With HSE06 (partly with r2SCAN force constants) + T-matrix and Boltzmann transport, we obtain for substitutional cadmium on the carbon site in 3C-SiC (charge state +4, free-carrier scattering neglected, defect concentration 1 × 10²⁰ cm⁻³) (remark: the same calculation in r2SCAN missed its lab check on dopants that give free carriers; the defect's scattering is probably a little low; from a small supercell, whose images affect the defect strongly; rough, as an atom is too loosely held to be harmonic) a phonon thermal conductivity degradation (T = 300 K) of 66 % and a thermal resistivity increment ΔW (300 K) of 3.7 m K/kW.
Calculations on substitutional niobium on the germanium site in zinc-blende Ge₀.₅Si₀.₅ (ordered supercell, defect charge +1, Nb displaced from the lattice site after relaxation, defect density 1e20 cm^-3, excluding scattering by free carriers) with r2SCAN + T-matrix and Boltzmann transport (remark: this method missed its lab check on dopants that give free carriers; the real, disordered material conducts heat much less well) yield a phonon thermal conductivity degradation (T = 300 K) of 65 % and a thermal resistivity increment ΔW (300 K) of 15 m K/kW.
Calculations on substitutional fluorine on the oxygen site in bixbyite In₂O₃ (space group Ia3̄) (charge state +1, free-carrier scattering neglected, defect concentration 1 × 10²⁰ cm⁻³) with r2SCAN + T-matrix and Boltzmann transport (remark: this method missed its lab check on dopants that give free carriers; the defect's scattering is probably a little low; the change in the bonds probably reaches beyond the atoms calculated) yield a phonon thermal conductivity degradation (T = 300 K) of 2.7 % and a thermal resistivity increment ΔW (300 K) of 2.1 m K/kW.
Calculations on substitutional tin on the zinc site in wurtzite ZnO (charge state +2, free-carrier scattering neglected, defect concentration 1 × 10²⁰ cm⁻³, directionally averaged) with HSE06 (partly with r2SCAN force constants) + T-matrix and Boltzmann transport (remark: the same calculation in r2SCAN missed its lab check on dopants that give free carriers; the defect's scattering is probably a little low; the change in the bonds probably reaches beyond the atoms calculated) yield a phonon thermal conductivity degradation (T = 300 K) of 30 % and a thermal resistivity increment ΔW (300 K) of 8.0 m K/kW.